DFT results

CaMg₇ (Fm3̄m); DFT (r2SCAN); unscreened plasma frequency 7.04 eV; root-mean-square Fermi velocity 9.50 ×10⁵ m/s; product of resistivity and mean free path 9.77 ×10⁻¹⁶ Ω m²
C₁₈H₁₄ClNO₄ (P1̄); r²SCAN+rVV10; hole effective mass along the a axis 1.1 m_e